Computed values

- triclinic In5SnBiSb2Te [P1]: r2SCAN+D3(BJ)-ATM ΔHf -0.18 eV per atom
- orthorhombic HfGe [Cmcm]: LDA (remark: doubtful) average electron speed at the Fermi level 4.237 10⁵ m/s